Simulation summary

* MgPt5P (P4/mmm, #123): MS-B86bl average DOS within approximately ±0.2 eV of the Fermi level 0.414 states/eV per atom
* BaCd2P2 (P-3m1, #164), +1.5% isotropic strain within the (11-20) plane: r²SCAN atomic volume 26.3 Å^3/atom
* C2H6Cd (P2_1/c, #14), under an applied pressure of 2 GPa: r2SCAN+D3(BJ) hole conductivity effective mass (directional harmonic mean) 1.695 m0
* ordered Na0.5Li0.5BaNb2O6 (I4/mmm, #139), under an applied pressure of 6 GPa: r²SCAN lattice parameter a 7.935 Å, c 7.947 Å, calculated density 5.763 g/cc, ⟨d_NN⟩ 2.124 Å, minimum distance from Li to its nearest neighbors 2.494 Å, longest Li–X distance (X = first-shell neighbor) 2.945 Å
* Ba2UPbO6 (Fm-3m, #225): r²SCAN calculated minimum vertical band gap 1.212 eV
* Ni2Au3CuSn6 (P-31c, #163), under an applied pressure of 4 GPa: BEEF-vdW average DOS within approximately ±0.4 eV of the Fermi level 0.379 states/eV per atom
* CrNi2Al (P4_2/mmc, #131): SevenNet-0 (machine-learned potential) atomic volume 12.1 Å^3/atom
* Zr2PdSi2 (Immm, #71), +3% uniaxial strain parallel to [010]: LDA calculated VBM–CBM gap 0.00 eV
* AuInGeSe2S2 (C2, #5), +1.6% uniaxial strain parallel to [100]: mTASK calculated VBM–CBM gap 1.80 eV
* Ni7SnAl4 (P-3m1): SevenNet-l3i5 (machine-learned potential) (remark: without LO-TO splitting) highest optical phonon frequency at Γ 368 1/cm
* Mn3Fe2IrSi6 (C2/m, #12): SevenNet-0 (machine-learned potential) lowest Γ-point phonon frequency excluding acoustic modes (imaginary reported as negative) 66.44 1/cm
* RbCl2 (I4/mmm, #139), +3% isotropic strain within the (110) plane: HISS (remark: doubtful) hole conductivity effective mass (directional harmonic mean) 1.853 m0
* SeOCl2 (P2_1/m, #11), under an applied pressure of 1 GPa: rev-vdW-DF2 photon energy at which the absorption coefficient reaches 10 μm⁻¹ 2.962 eV, 589 nm reflectivity 20.49 %, 589 nm refractive index 2.654, extinction coefficient at 589 nm 0.000, 193 nm refractive index 1.629, extinction coefficient at 193 nm 0.413
* IrAsS (Pmn2_1, #31): PBEsol E_f -0.60 eV atom⁻¹
* Fe2ZrGa2 (I4/mmm, #139): LDA net magnetization 0.85 μB per atom
* Ba2SrHf3O9 (P4/mmm, #123): HSE06 calculated minimum vertical band gap 5.472 eV